Simulation summary

Compound & Case & Theory & Remark & Lower-bound estimate of the decadic logarithm of the uptake-rate ratio of TiSi2(001) to HfO2 at 250 °C & Upper bound of the log10 uptake-rate ratio of TiSi2(001) to HfO2 at 250 °C \\
\hline
clean C54-TiSi2(001) relative to a-HfO2 with a surface coverage of 6.7 OH nm⁻² & initial uptake of MoO2Cl2 after the inhibitor acetylacetone (enol) (100 Pa; a full layer wherever it stays), precursor pressure at the surface 10 Pa & transition-state theory on optB88-vdW//r2SCAN+rVV10 (no better than guessing on published processes) & r2SCAN+rVV10 missed its lab check on sticking probabilities; first steps on ideal surfaces, not a film's selectivity; one patch of a glass that a learned potential made; the limits are for a further step that takes 1 s or no time; the slab has a lower form; this approach missed its lab check on selectivity; uptake on HfO2 is rough; uptake on TiSi2(001) is rough & 4.1 & 7.4 \\